DFT results

| formula | space group | functional | remark | E_mix (ref. Hf3Si2 and Ti3Si2, both P4/mbm) [meV atom⁻¹] |
|---|---|---|---|---|
| Hf5TiSi4 | P4/m | MS2 | doubtful: it includes the strain energy of another functional's geometry | -0.349 |